Simulation summary

Q: What does Boltzmann equation in r2SCAN, with O's mass set to 55 give for CrMn$_{5}$O$_{8}$ (C2/m, monoclinic) (temperature: 300, mass of: O, mass: 55.0) (remark: without scattering by spins)?
A: The r2SCAN lattice thermal conductivity κ$_{lat}$ in the b direction at 300 K from the Boltzmann transport equation with one element's mass altered is 8.73 W/m·K and the lattice thermal conductivity along the c axis at 300 K (BTE, r2SCAN, one element's mass modified) is 9.54 W/m·K.

Q: What does Boltzmann equation in r2SCAN, with Hg's mass set to 89 give for InHg$_{2}$CuSe$_{4}$ (I$\bar{4}$2m, tetragonal) (temperature: 300, mass of: Hg, mass: 89.0) (remark: without scattering by electrons)?
A: The r2SCAN lattice thermal conductivity κ$_{lat}$ in the b direction at 300 K from the Boltzmann transport equation with one element's mass altered is 1.73 W/m·K and the lattice thermal conductivity along the c axis at 300 K (BTE, r2SCAN, one element's mass modified) is 1.50 W/m·K.

Task: estimate the Boltzmann equation in r2SCAN, with S's mass set to 79 result for Y$_{2}$SiS (I4$_{1}$/amd, tetragonal) (temperature: 300, mass of: S, mass: 79.0) (remark: without scattering by electrons; metallic, and in good metals electrons carry most of the heat; the lattice part leaves out scattering by electrons, so may be too high).
Answer: r2SCAN lattice thermal conductivity κ$_{lat}$ in the b direction at 300 K from the Boltzmann transport equation with one element's mass altered 21.24 W/m·K and lattice thermal conductivity along the c axis at 300 K (BTE, r2SCAN, one element's mass modified) 19.26 W/m·K

Task: estimate the Boltzmann equation in r2SCAN, with Si's mass set to 69.7 result for Y$_{2}$SiTe (R$\bar{3}$m, rhombohedral) (temperature: 300, mass of: Si, mass: 69.7) (remark: without scattering by electrons; metallic, and in good metals electrons carry most of the heat; the lattice part leaves out scattering by electrons, so may be too high).
Answer: r2SCAN lattice thermal conductivity κ$_{lat}$ in the b direction at 300 K from the Boltzmann transport equation with one element's mass altered 12.87 W/m·K and lattice thermal conductivity along the c axis at 300 K (BTE, r2SCAN, one element's mass modified) 13.19 W/m·K